Computed values

Q: What does detailed balance with unit sticking on optB88-vdW//rev-vdW-DF2 give for C2H4 adsorbed on Al-terminated θ-CuAl2(001) (remark: the same calculation in rev-vdW-DF2 missed its lab check on binding energies)?
A: The log10(k_des/s⁻¹) at 200 °C is 4.0, the log10(k_des/s⁻¹) at 300 °C is 6.2 and the log10(k_des/s⁻¹) at 400 °C is 7.7.

Task: estimate the detailed balance with unit sticking on r2SCAN+rVV10//rev-vdW-DF2 result for WOBr2 adsorbed on W(110) (remark: the same calculation in rev-vdW-DF2 missed its lab check on binding energies; some starts fell apart, so it may be short-lived).
Answer: log10(k_des/s⁻¹) at 200 °C -40.4, log10(k_des/s⁻¹) at 300 °C -30.1 and log10(k_des/s⁻¹) at 400 °C -22.9

Q: What does detailed balance with unit sticking on rev-vdW-DF2 give for SiF4/Ir(211) (remark: this method missed its lab check on binding energies)?
A: The log10(k_des/s⁻¹) at 200 °C is 12.7, the log10(k_des/s⁻¹) at 300 °C is 13.0 and the log10(k_des/s⁻¹) at 400 °C is 13.1.

Task: estimate the detailed balance with unit sticking on RPBE//rev-vdW-DF2 result for AlHCl2 adsorbed on Mo(110) (remark: the same calculation in rev-vdW-DF2 missed its lab check on binding energies; some starts fell apart, so it may be short-lived).
Answer: log10(k_des/s⁻¹) at 200 °C -0.4, log10(k_des/s⁻¹) at 300 °C 2.5 and log10(k_des/s⁻¹) at 400 °C 4.5

Q: What does detailed balance with unit sticking on rev-vdW-DF2 give for cyclo-CH(CH2CH3)CH2CH2CH2CH2_ads at the Ru(10-11) surface (remark: this method missed its lab check on binding energies)?
A: The log10(k_des/s⁻¹) at 200 °C is 6.9, the log10(k_des/s⁻¹) at 300 °C is 8.6 and the log10(k_des/s⁻¹) at 400 °C is 9.7.

Q: What does detailed balance with unit sticking on rev-vdW-DF2 give for surface-bound SiCl3I on silicon-terminated Mo3Si(110) (remark: this method missed its lab check on binding energies; an adsorbed state has a lower form, perhaps behind a barrier)?
A: The log10(k_des/s⁻¹) at 200 °C is 9.6, the log10(k_des/s⁻¹) at 300 °C is 10.8 and the log10(k_des/s⁻¹) at 400 °C is 11.5.

Task: estimate the detailed balance with unit sticking on optB88-vdW//rev-vdW-DF2 result for cyclo[CH(CH3)CH2CH2CH2CH2] adsorbed on Rh(211) (remark: the same calculation in rev-vdW-DF2 missed its lab check on binding energies).
Answer: log10(k_des/s⁻¹) at 200 °C 6.7, log10(k_des/s⁻¹) at 300 °C 8.5 and log10(k_des/s⁻¹) at 400 °C 9.7

Q: What does detailed balance with unit sticking on optB88-vdW//rev-vdW-DF2 give for CH4/C54-TiSi2(111) (Si-terminated) (remark: the same calculation in rev-vdW-DF2 missed its lab check on binding energies)?
A: The log10(k_des/s⁻¹) at 200 °C is 11.0, the log10(k_des/s⁻¹) at 300 °C is 11.1 and the log10(k_des/s⁻¹) at 400 °C is 11.1.

Q: What does detailed balance with unit sticking on optB88-vdW//rev-vdW-DF2 give for the ring species CH(SiI3)CHCHCHCH adsorbed on hexagonal-phase MoSi2(10-11) with Si as the outermost layer (remark: the same calculation in rev-vdW-DF2 missed its lab check on binding energies)?
A: The log10(k_des/s⁻¹) at 200 °C is 2.3, the log10(k_des/s⁻¹) at 300 °C is 5.3 and the log10(k_des/s⁻¹) at 400 °C is 7.4.

Q: What does detailed balance with unit sticking on RPBE//rev-vdW-DF2 give for adsorbed Al(CH2CHCH2)(C2H5)2 on Al/Ir-terminated IrAl(110) (remark: the same calculation in rev-vdW-DF2 missed its lab check on binding energies)?
A: The log10(k_des/s⁻¹) at 200 °C is 8.8, the log10(k_des/s⁻¹) at 300 °C is 10.8 and the log10(k_des/s⁻¹) at 400 °C is 12.2.

Q: What does detailed balance with unit sticking on optB88-vdW//rev-vdW-DF2 give for CH4 on CsCl-structured RuSi(110), mixed Ru/Si termination (remark: the same calculation in rev-vdW-DF2 missed its lab check on binding energies)?
A: The log10(k_des/s⁻¹) at 200 °C is 11.1, the log10(k_des/s⁻¹) at 300 °C is 11.2 and the log10(k_des/s⁻¹) at 400 °C is 11.2.

Task: estimate the detailed balance with unit sticking on r2SCAN+rVV10//rev-vdW-DF2 result for AlH3(N(CH3)3) adsorbed on Al/Co-terminated CoAl(110) (remark: the same calculation in rev-vdW-DF2 missed its lab check on binding energies; the slab's lower magnetic state isn't used).
Answer: log10(k_des/s⁻¹) at 200 °C -24.0, log10(k_des/s⁻¹) at 300 °C -16.8 and log10(k_des/s⁻¹) at 400 °C -11.9